Simulation summary

## ZnCdSn2O6 in R3
r2SCAN results
computed direct band gap: 1.968 eV

## Ga3AsSb2 in P3m1, [1-100] axis strained uniaxially by +3.6%
LDA results
volume per atom: 26.4 Å^3/atom

## MnFePtPd in Pmmm
PBE results
remark: not the ground state
net magnetization: 1.81 μB/atom

## monoclinic Ga2O3
WC results
computed direct band gap: 2.021 eV
measured: smallest direct gap = 4.9 eV (β, ARPES)